crystal & space group & system & method & remark & A_iso(¹⁷⁷Hf) [MHz] & ¹⁷⁷Hf dipolar HFC A_dip (A∥ = A_iso + 2A_dip) [MHz] \\
\hline
monoclinic HfO2 & P21/c & Ca on Hf's site next to a vacancy of O, charge -1, spin 1/2, on the O site with 3 Hf at a mean 2.08 Å, about C1 symmetry, nucleus: Hf with 6 O at 2.03 to 2.22 Å, with the most spin & r2SCAN on HSE06 geometries & hardly checked against measurements for such a metal; the orbital term is left out, and may be large; the isotropic part lacks core polarization & 213 & 14.2 \\
hafnium zirconate & Pc & Ga–N complex (GaHf–NO), polar orthorhombic phase, Hf and Zr in alternate (001) planes, charge +1, spin 1/2, on the O site with 2 Hf and 1 Zr at a mean 2.11 Å, about C1 symmetry, nucleus: Hf with 7 O at 2.08 to 2.30 Å, 3.07 Å from the atom with the most spin & r2SCAN on HSE06 geometries & the isotropic part lacks core polarization & 23.3 & 2.11 \\